1. Cu2P2SeS (#4): DD-r2SCANH with spin-orbit coupling difference between the lowest direct and fundamental band gaps (E_dir − Eg) in DD-r2SCANH 0.00 eV